Calculated properties

L12 Fe3Ga, -2% (001) biaxial strain | vdW-DF2 | magnetic moment: 1.73 μB/atom
CsS2Sc [P-3m1] | PET-OMat-S+D3(BJ) (machine-learned potential) | shear modulus (Hill average): 28.32 GPa | Young's modulus (Hill average): 71.23 GPa | elastic constant C11: 86.25 GPa | elastic constant C12: 28.30 GPa | elastic constant C13: 23.14 GPa | elastic constant C33: 123.2 GPa
Ag2Br2Cl4InLi [P1] | r2SCAN+D4 (remark: doubtful: it includes the strain energy of another functional's geometry) | formation energy: -1.19 eV/atom
Ag2Ni [I4/mmm] | PBEsol | formation energy: 0.19 eV/atom
Ga2GdIr2 [I4/mmm], under uniaxial strain of +1% in the [001] direction | PET-OMat-S (machine-learned potential) | lowest optical phonon at the zone centre (negative if imaginary): 65.03 cm⁻¹
ordered Cs0.5K1.5AuSb [Pm] | MACE-MPA-0 (machine-learned potential) | volume: 36.9 Å³/atom
Al3AsSb2 [P3m1] | optB86b-vdW | volume: 27.6 Å³/atom
β-cristobalite AlPO4 [F-43m] | PBEsol | bulk modulus: 124 GPa [experiment: AlPO4 (α-quartz type, P3121): bulk modulus 29.3 GPa (298 K, adiabatic, Hill average from single-crystal constants, ultrasonic pulse)]
MgN2Sn [Cm] | LDA (remark: doubtful: it includes the strain energy of another functional's geometry) | formation energy: -0.60 eV/atom
BiK3Se4 [Cmmm] | HSEsol | volume: 30.3 Å³/atom
ordered InPSTe1.5Se1.5 [P1] | LDA (remark: doubtful: it includes the strain energy of another functional's geometry) | formation energy: -0.14 eV/atom
Cd2Ga2O5 [R3m] | LAK (remark: doubtful: it includes the strain energy of another functional's geometry) | formation energy: -1.67 eV/atom
BrCs2I3Sn [I4mm] | r²SCAN (remark: doubtful: two programs disagree under PBEsol) | mean electronic relative permittivity: 4.925 | long-wavelength refractive index (mean over directions): 2.219
SSeTe4Zn6 [P3m1] | r²SCAN | lowest optical phonon at the zone centre (negative if imaginary): 28.25 cm⁻¹ | mean lattice thermal conductivity at 300 K: 6.989 W/(m K) | lattice thermal conductivity across the c axis at 300 K: 7.596 W/(m K) | mean lattice thermal conductivity at 300 K with a single isotope of each element: 7.168 W/(m K)
Cr2S3 [R-3c] | HSE06 | magnetic moment: 1.20 μB/atom
IrPt3 [Pm-3m] | PBEsol | volume: 14.8 Å³/atom